Simulation summary

According to r2SCAN, Ba2Mg6Sn3 (P-62m) has an electrons per atom (filled shells, Ba 5p) of 6.0, a band centre from the Fermi level (filled shells, Ba 5p) of -13.93 eV, an electrons per atom (filled shells, Sn 5s) of 1.7, a band centre from the Fermi level (filled shells, Sn 5s) of -7.27 eV, an electrons per atom (filled shells, Sn 5p) of 4.3 and a band centre from the Fermi level (filled shells, Sn 5p) of -1.85 eV.

At the r²SCAN+rVV10 level, Bi3SeCl7 (P3m1) shows an electrons per atom (filled shells, Bi 6s) of 2.0, a band centre from the valence band top (filled shells, Bi 6s) of -9.16 eV, an electrons per atom (filled shells, Bi 6p) of 1.9, an electrons per atom (filled shells, Se 4p) of 4.4, a band centre from the valence band top (filled shells, Se 4p) of -1.21 eV and an electrons per atom (filled shells, Cl 3p) of 5.4.

At the r²SCAN+rVV10 level, La5Si2Bi2 (Cmce) shows an electrons per atom (filled shells, Bi 6s) of 1.6, a band centre from the Fermi level (filled shells, Bi 6s) of -10.73 eV, an electrons per atom (filled shells, Bi 6p) of 3.6 and a band centre from the Fermi level (filled shells, Bi 6p) of -2.27 eV.

According to r2SCAN, Ni9GaSn2 (P4/mmm) has an electrons per atom (filled shells, Sn 5s) of 1.5, a band centre from the Fermi level (filled shells, Sn 5s) of -8.50 eV, an electrons per atom (filled shells, Sn 5p) of 2.9 and a band centre from the Fermi level (filled shells, Sn 5p) of -4.55 eV.

At the r2SCAN level, Hf2TiCu (P4/mmm) shows an electrons per atom (filled shells, Hf 5d) of 3.2, a band centre from the Fermi level (filled shells, Hf 5d) of -1.79 eV, an electrons per atom (filled shells, Ti 3d) of 2.8, a band centre from the Fermi level (filled shells, Ti 3d) of -1.19 eV, an electrons per atom (filled shells, Cu 3d) of 9.6 and a band centre from the Fermi level (filled shells, Cu 3d) of -3.58 eV.

According to r2SCAN, h-ZrRuP has an electrons per atom (filled shells, Zr 4d) of 3.1, a band centre from the Fermi level (filled shells, Zr 4d) of -3.14 eV, an electrons per atom (filled shells, Ru 4d) of 7.3, a band centre from the Fermi level (filled shells, Ru 4d) of -2.86 eV, an electrons per atom (filled shells, P 3p) of 3.6 and a band centre from the Fermi level (filled shells, P 3p) of -5.02 eV.

At the r2SCAN level, Sr3IrGa (Pmmn) shows an electrons per atom (filled shells, Ir 5d) of 8.7, a band centre from the Fermi level (filled shells, Ir 5d) of -2.00 eV, an electrons per atom (filled shells, Ga 4s) of 1.6, a band centre from the Fermi level (filled shells, Ga 4s) of -6.11 eV, an electrons per atom (filled shells, Ga 4p) of 2.9 and a band centre from the Fermi level (filled shells, Ga 4p) of -1.66 eV.

According to r2SCAN, AgIn2Ga2 (P4/mbm) has an electrons per atom (filled shells, Ag 4d) of 9.7, a band centre from the Fermi level (filled shells, Ag 4d) of -5.14 eV, an electrons per atom (filled shells, In 5s) of 1.3, a band centre from the Fermi level (filled shells, In 5s) of -4.50 eV, an electrons per atom (filled shells, In 5p) of 1.7 and a band centre from the Fermi level (filled shells, In 5p) of -4.00 eV.

At the r2SCAN level, Ti6AuC4 (Cmcm) shows an electrons per atom (filled shells, Ti 3d) of 2.8, a band centre from the Fermi level (filled shells, Ti 3d) of -2.55 eV, an electrons per atom (filled shells, Au 5d) of 9.5, a band centre from the Fermi level (filled shells, Au 5d) of -5.64 eV, an electrons per atom (filled shells, C 2p) of 3.4 and a band centre from the Fermi level (filled shells, C 2p) of -3.16 eV.

At the r2SCAN level, RbBi(SO4)2 (R-3) shows an electrons per atom (filled shells, Rb 4p) of 6.0, a band centre from the valence band top (filled shells, Rb 4p) of -8.00 eV, an electrons per atom (filled shells, Bi 6s) of 1.9, a band centre from the valence band top (filled shells, Bi 6s) of -8.07 eV, an electrons per atom (filled shells, Bi 6p) of 1.1 and a band centre from the valence band top (filled shells, Bi 6p) of -5.31 eV.

At the r2SCAN level, Cu5Ge (Cmmm) shows an electrons per atom (filled shells, Cu 3d) of 9.8, a band centre from the Fermi level (filled shells, Cu 3d) of -3.27 eV, an electrons per atom (filled shells, Ge 4s) of 1.6, a band centre from the Fermi level (filled shells, Ge 4s) of -9.13 eV, an electrons per atom (filled shells, Ge 4p) of 3.4 and a band centre from the Fermi level (filled shells, Ge 4p) of -4.41 eV.

At the r2SCAN level, Bi25O35(AsO4) (P1) shows an electrons per atom (filled shells, Bi 6s) of 1.7, a band centre from the Fermi level (filled shells, Bi 6s) of -11.16 eV, an electrons per atom (filled shells, Bi 6p) of 1.4, a band centre from the Fermi level (filled shells, Bi 6p) of -6.13 eV, an electrons per atom (filled shells, As 4s) of 0.5 and a band centre from the Fermi level (filled shells, As 4s) of -11.33 eV.

At the r2SCAN level, Nb6PdSn (Cmmm) shows an electrons per atom (filled shells, Nb 4d) of 4.3, a band centre from the Fermi level (filled shells, Nb 4d) of -1.98 eV, an electrons per atom (filled shells, Pd 4d) of 9.1, a band centre from the Fermi level (filled shells, Pd 4d) of -3.76 eV, an electrons per atom (filled shells, Sn 5s) of 1.2 and a band centre from the Fermi level (filled shells, Sn 5s) of -8.56 eV.

According to r2SCAN, Ba2MgGa4Al3 (P-4m2) has an electrons per atom (filled shells, Al 3p) of 2.3 and a band centre from the Fermi level (filled shells, Al 3p) of -3.04 eV.

According to r²SCAN+U, Ti4O5 (I4/m) has an electrons per atom (filled shells, Ti 3d) of 2.4, a band centre from the valence band top (filled shells, Ti 3d) of -3.08 eV, an electrons per atom (filled shells, O 2p) of 5.0 and a band centre from the valence band top (filled shells, O 2p) of -5.99 eV.

According to r²SCAN+rVV10, Li2TlBiCl6 (R-3) has an electrons per atom (filled shells, Cl 3p) of 5.5 and a band centre from the valence band top (filled shells, Cl 3p) of -2.17 eV.